First-principles data

B3LYP-D4/C-PCM with no outer waters predicts that the monocation [Cu(HSO4)(H2O)5]⁺ in water solution (octahedral, doublet, ligand bound by 1 sulfuryl O, protonated at sulfuryl O; ligand, in any protonation state: sulfate) has a bond length from Cu to the ligand's sulfuryl O of 2.013 Å, a shortest bond length from Cu to water of 2.005 Å and a longest bond length from Cu to water of 2.454 Å.
B3LYP-D4/C-PCM with no outer waters predicts that aqueous [Cu(HSO4)(H2O)3] (distorted seesaw, singlet, ligand bound by 1 sulfuryl O, protonated at sulfuryl O; ligand, in any protonation state: sulfate) has a bond length from Cu to the ligand's sulfuryl O of 2.352 Å, a shortest bond length from Cu to water of 1.996 Å and a longest bond length from Cu to water of 2.408 Å.